{"formula": "amorphous In-Ga-Zn oxide (In:Ga:Zn = 3:1:1)", "case": "O atom (bonded to 1 In, 1 Ga and 2 Zn; 3.15 Å from the defect) at an O vacancy with one H 3.4 Å away (charge -1; as H on metal; the missing O was bonded to 2 In, 1 Ga and 1 Zn; the metals nearest to the vacant site are In at 1.9 Å, In at 1.9 Å, In at 2.5 Å, Zn at 2.5 Å and Ga at 3.3 Å)", "xc": "r2SCAN meta-GGA", "remark": "not checked against measurements; a learned potential made the glass; metals trap two of the electrons, and in HSE06 such forms are almost never as stable as charge +1; without the cell's charged background, about 0.2 eV higher per unit of positive charge; with the core hole its sign may differ", "initial-state O 1s core-level binding energy shift relative to the O average in the defect-free film [eV]": 0.11, "initial-state O 1s core-level binding energy shift relative to the same atom in the defect-free structure [eV]": 0.06}
{"formula": "the aqueous cleavage of the Si-As bond of SiF3-AsH2 (a cluster model of arsenic-doped silicon) by OH⁻", "case": "3 further explicit waters, etchant at 1 mol/L, associative path", "xc": "DLPNO-CCSD(T)/CBS//B3LYP-D4 plus ωB97M-V/SMD solvation", "remark": "this method missed its lab check", "Gibbs free energy of the reactant complex relative to the separated reactants at 25 °C [kJ mol⁻¹]": 36.7, "ΔG of the first intermediate (adduct) vs. separated reactants at 25 °C [kJ mol⁻¹]": -61.8, "G(TS2) − G(separated reactants) for the Si–As bond-breaking step at 25 °C [kJ mol⁻¹]": -21.5, "Gibbs energy of the 2nd intermediate with respect to the infinitely separated reactants at 25 °C (bond ruptured, new group attached to the centre) [kJ mol⁻¹]": -35.5, "ΔG(isolated reactants → IM3) at 25 °C (bond broken and new group on the center in IM3) [kJ mol⁻¹]": -19.8, "ΔG of the product complex vs. separated reactants (25 °C) [kJ mol⁻¹]": -144.5}
{"formula": "SiHCl3 adsorption complex on clean Pt(111)", "case": "undissociated, 0.94 molecules/nm²", "xc": "r²SCAN+rVV10", "remark": "at best metastable, as a reacted form is lower in r2SCAN+rVV10", "shortest non-bonded adsorbate Cl to surface Pt distance [Å]": 3.11, "largest change in Si-Cl bond length on adsorption [Å]": 0.004, "largest change in Si-H bond length on adsorption [Å]": 0.001}
{"formula": "amorphous GaZnO_x (Ga/Zn = 2/1)", "case": "H atom (neighbours Ga at 1.69 Å (which has 3 O), Ga at 1.81 Å (4 O); nearest O at 2.74 and 2.77 Å) at an O vacancy holding one H (charge +1; as H on metal; the missing O was bonded to 3 Ga; nearest metals Ga at 1.8 Å, Ga at 1.9 Å, Ga at 2.8 Å, Ga at 3.5 Å and Ga at 3.7 Å)", "xc": "HSE06 on r²SCAN geometries", "remark": "such values missed their lab check, which had only other elements; a learned potential made the glass; includes a lasting rearrangement of the glass", "²H quadrupolar coupling constant (C_Q) [MHz]": 0.091, "asymmetry η_Q of the quadrupole coupling tensor": 0.02}
{"formula": "H-terminated Si0.5Ge0.5(100)-(2×1) with one H per dimer atom", "case": "etch step (*GeH)(*Si)2SiH + Cl2(g) → (*Si)2SiHCl + *GeHCl (Cl2 breaking the Si-Ge dimer bond), 1.22 nm² surface cell, reaction at Si breaking its 2.46 Å bond, initial-state bond distances 1.49 Å (H), 2.35 Å (Si), 2.36 Å (Si) and 2.46 Å (Ge)", "xc": "HSE06-D3(BJ)//r²SCAN+rVV10", "remark": "not checked against measurements; one random arrangement of the alloy", "reactant adsorption energy (negative if bound) [eV]": -0.25, "ΔE_rxn (separated reactants → product, best site found) [eV]": -3.43}
{"formula": "single Co adatom on the Cu(111) surface whose outermost layer is one-quarter Mo", "xc": "GGA-PBEsol", "remark": "not checked against measurements; a lower route may have been missed; functionals disagree on its spin; the added element's arrangement is assumed", "activation energy for adatom hopping along the easiest direction [eV]": 0.441, "activation energy for adatom exchange with a surface atom [eV]": 0.676}
{"formula": "gaseous SiHF2Cl", "case": "name: chlorodifluorosilane", "xc": "binary-encounter-Bethe (BEB) theory on G0W0 levels//ωB97X-D3(BJ)", "remark": "not checked against measurements", "electron-impact total ionization cross section (TICS) at 15 eV [Å²]": 0.359, "electron-impact total ionization cross section (TICS) at 20 eV [Å²]": 1.79, "electron-impact total ionization cross section (TICS) at 30 eV [Å²]": 4.45, "electron-impact total ionization cross section (TICS) at 50 eV [Å²]": 6.99, "electron-impact total ionization cross section (TICS) at 70 eV [Å²]": 7.80, "electron-impact total ionization cross section (TICS) at 100 eV [Å²]": 7.93}
{"formula": "Co(Me-amd)2 adsorbed on Co/Si-terminated CoSi2(110)", "case": "Me-amd: N,N'-dimethylacetamidinate", "xc": "rev-vdW-DF2", "closest Co(ads)–Si(surf) contact [Å]": 2.34, "d_min(Co_ads-Co_surf) [Å]": 2.65, "closest N(ads)–Si(surf) contact [Å]": 1.88, "closest C(ads)–Co(surf) contact [Å]": 2.00, "closest N(ads)–Co(surf) contact [Å]": 2.02, "d_max(Co-N) within the adsorbate [Å]": 2.08}
{"formula": "one S atom on free-standing monolayer 1H-MoS2 with O in place of one S of the upper face", "xc": "rev-vdW-DF2 on r²SCAN+rVV10 geometries", "remark": "barely checked against measurements; a lower state that displaces an atom of the sheet isn't counted", "atomic binding energy at the strongest binding site (free-atom reference, exothermic positive) [eV]": 2.11, "energy of the most stable site referenced to the pristine-sheet adatom [eV]": 0.02}
{"formula": "Ru (ruthenium)", "sg": "P63/mmc, hexagonal", "case": "Mo randomly substituted for Ru, c = 12.0/100 per lattice site", "xc": "r²SCAN on PBEsol geometries", "Fermi-level DOS per atom [states/(eV atom)]": 0.75}
{"formula": "zinc-blende aluminum arsenide", "case": "vacancy–vacancy complex (V_Al–V_As), charge 0, atom: As with 3 Al at 2.40 to 2.43 Å, 2.2 Å from the defect", "xc": "r²SCAN ΔSCF", "remark": "such values missed their lab check; one k-point can split like atoms by about 0.3 eV", "As 3d core-level shift relative to the perfect crystal [eV]": -0.98, "As 3d BE shift due to initial-state effects, relative to the perfect lattice [eV]": -0.92, "final-state term of the As 3d CLS (referenced to the defect-free bulk) [eV]": -0.06}
{"formula": "clean MgO(100) surface", "case": "ordered monolayer of the alcohol C18H38O (R-OH → RO* + H*, R = octadecyl, H* on a surface anion)", "xc": "BEEF-vdW on rev-vdW-DF2 geometries", "remark": "not checked against measurements; a small difference, which magnifies errors; at one density or more, protons moved, so the layer isn't quite the equation's product", "energy change per molecule added on taking the packing density from 3.25 to 3.79 per nm² (negative if energy is released) [eV]": -1.7, "energy change per molecule added on taking the packing density from 3.79 to 4.55 per nm² (negative if energy is released) [eV]": -1.9}
{"formula": "β-Ga2O3", "sg": "C2/m", "case": "In on Ga's site next to interstitial O, charge -1, spin 1/2, on the Ga site with 6 O at a mean 2.00 Å, about C1 symmetry, nucleus: In with 7 O at 2.10 to 2.29 Å, part of the defect, 2.29 Å from the atom with the most spin", "xc": "HSE06 hybrid DFT", "remark": "this charge is never the stable one; the isotropic part lacks core polarization", "A_iso(¹¹⁵In) [MHz]": -162, "axial component of the ¹¹⁵In hyperfine tensor, (A∥ − a_iso)/2 [MHz]": -4.65}
{"formula": "amorphous InGaO_x (In/Ga = 1/5)", "case": "Ga atom (bonded to 4 O at 1.77 to 1.88 Å), quenched structure 4, no defects", "xc": "LAK on r²SCAN geometries", "remark": "such values missed their lab check; a learned potential made the glass", "⁷¹Ga NMR quadrupolar coupling parameter C_Q [MHz]": -16.2}
{"formula": "monoclinic HfO2(-111) hydroxylated to 2.3 bridged and 2.3 terminal OH groups/nm²", "case": "W atom (bonded to 6 Cl, and to O of the surface) of intact adsorbed WCl6, adsorbed at a surface density of 0.76 × 10¹⁴ per cm²", "xc": "r²SCAN ΔSCF on r²SCAN+rVV10 geometries", "remark": "not checked against measurements; at best metastable, as a reacted form is lower; a bond of the surface opens; less sure for a transition metal in a compound", "ΔBE_initial(W 4f7/2) vs. W bonded to 6 Cl in WCl6(g) [eV]": -0.71}
{"formula": "SiO2 (silica)", "sg": "P41212, tetragonal", "case": "(001) surface plane, α-cristobalite structure, 20.7 Å slab, cut between atomic planes 0.79 Å apart, with O outermost on both sides, reconstructed in a cell of 4.97 × 9.94 Å, for the outermost O atom", "xc": "r2SCAN meta-GGA", "remark": "may depend on the slab's thickness; the slab may have begun to change phase, so it may depend on the thickness", "Bader charge [e]": -1.60, "minimum O-Si distance [Å]": 1.666}